formula	symmetry	functional	compression modulus [GPa]
HgCdSTe	R3m	Stillinger-Weber (force field)	51